| Formula | Functional | Remark | Calculated Tauc band gap [eV] | n at 633 nm |
|---|---|---|---|---|
| amorphous (SiO₂)₀.₅₁₇(MgO)₀.₃₃₃(Al₂O₃)₀.₀₉₈(B₂O₃)₀.₀₅₂ | r2SCAN with HSE06's shift | a learned potential made the glass | 6.18 | 1.566 |